First-principles data

According to SevenNet-0+D3(BJ) (machine-learned potential), tetragonal Al1 Br2 Cl4 Cs2 In1 in I4/mmm, #139 (remark: doubtful: the cell and its end members may not have kept one structure) has an energy of mixing from Cs2InAlBr6 and Cs2InAlCl6 in the Fm-3m structure of 2.692 meV/atom.